Simulation summary

compound	space group	case	theory	remark	result
reaction BH3* + F* → BH2* + HF* on Ir(211) precovered with 12.8 F per nm²	-	periodic surface cell of 1.09 square nanometres	harmonic transition-state theory on optB88-vdW//rev-vdW-DF2	the same calculation in rev-vdW-DF2 missed its lab check on clean surfaces' barriers; the layer rearranges into a higher form than its reference, and a lower one may exist	200 °C forward rate constant per site at unit coverages, log10(k/s⁻¹) 1.5; 300 °C forward rate constant per site at unit coverages, log10(k/s⁻¹) 3.6; 400 °C forward rate constant per site at unit coverages, log10(k/s⁻¹) 5.1
CH3CHCHC adsorbed on Co/Si-terminated CoSi2(110)	-	-	RPBE//rev-vdW-DF2	the same calculation in rev-vdW-DF2 missed its lab check	ΔEf [CH4(g)/H2(g) reference] 5.05 eV
amorphous In-Zn oxide (In:Zn = 1:2)	-	O atom (of a hydroxyl; neighbours Zn at 1.97 Å (which has 4 O), Zn at 2.13 Å (5 O), In at 2.41 Å (6 O); H at 0.972 Å; 0.97 Å from the defect) at interstitial H (charge -1; as a hydroxyl; nearest metals Zn at 2.5 Å, Zn at 2.5 Å, In at 2.7 Å, In at 2.9 Å and Zn at 3.0 Å)	DFT (r2SCAN)	not checked against measurements; a learned potential made the glass; it may ionize in a larger cell; metals trap two of the electrons, and in HSE06 such forms are almost never as stable as charge +1; includes a lasting rearrangement of the glass; without the cell's charged background, about 0.2 eV higher per unit of positive charge; with the core hole its sign may differ	initial-state O 1s core-level binding energy shift relative to the O average in the defect-free film 1.22 eV; initial-state chemical shift of the O 1s XPS binding energy from the same atom's defect-free value 1.75 eV
α-cristobalite SiO2(101) with 4.9 single silanols per nm²	-	band of the Si-O stretch of OH bonded to Si (mixed with the motion of the slab's own bonds; 2 modes per cell) at the reacting site before the step O-HfBr3* + H → O-HfBr2* + HBr (earlier: HfBr4 binds at O-H and loses Br as HBr), 1.6 nm² cell	r²SCAN+rVV10	-	average bond length for the stretching mode 1.627 Å; axial component of the bond's Cartesian interatomic force constant 26.4 eV/Å²; share of the assigned vibration in the band 70 %
cleavage of the Mo–O bond by HF in water for the MoO2(OH)-OMoO2OH cluster model of MoO3	-	4 extra explicit H2O, [etchant] = 1 M, incoming ligand coordinates to the metal first	r²SCAN-D4/SMD//B3LYP-D4	this method missed its lab check; includes the metal's uptake of water; the metal may hold too few waters; forms with a further bridge, which can be much lower, were left out	free energy of the pre-reaction complex with respect to the isolated reactants at 25 °C 0.2 kJ/mol; G(TS1) − G(separated reactants) for Mo–F bond formation with H transfer at 25 °C 5.3 kJ/mol; ΔG(separated reactants → intermediate) at 25 °C, with the bond still intact and a new ligand other than water on the metal -35.5 kJ/mol; free-energy change from the separated reactants to the second transition state (Mo–O bond scission accompanied by hydrogen transfer) at 25 °C 5.1 kJ/mol; G_rel of the product complex (25 °C, reference: infinitely separated reactants) -6.2 kJ/mol
polar orthorhombic hafnium dioxide	Pca2_1, #29	hydrogen–tantalum defect pair (H_i–Ta_Hf), charge -1, spin 1/2, about C1 symmetry, nucleus: Ta with 1 H at 1.82 Å and 7 O at 2.02 to 2.73 Å, part of the defect and with the most spin	hybrid DFT (HSE06)	transition-metal guests' couplings missed their lab check; the electron may be partly the host's own; the orbital term is left out, and may be large; the isotropic part lacks core polarization; in a test radical the isotropic part was over 25% off the all-electron value	tantalum-181 axial hyperfine constant (A∥ − a)/2 53.3 MHz
BH3* → BH2* + H* on acac-precovered Rh(211) (1.7 acac/nm²)	-	1.78 nm² cell, acac: acetylacetonate	rev-vdW-DF2	this method missed its lab check on clean surfaces' barriers; any barrier to entering the layer is left out	saddle-point energy with respect to the gaseous reactant -2.63 eV
the reaction Si2H6* → SiH3SiH2* + H* on Ru/Si-terminated CsCl-type RuSi(110) precovered with 3.1 PF3 per nm²	-	0.97 nm² cell	optB88-vdW//rev-vdW-DF2	the same calculation in rev-vdW-DF2 missed its lab check on clean surfaces' barriers	saddle-point energy with respect to the gaseous reactant -1.17 eV; coverage-induced shift of the transition-state energy from its clean-surface value, both relative to the gas phase 0.84 eV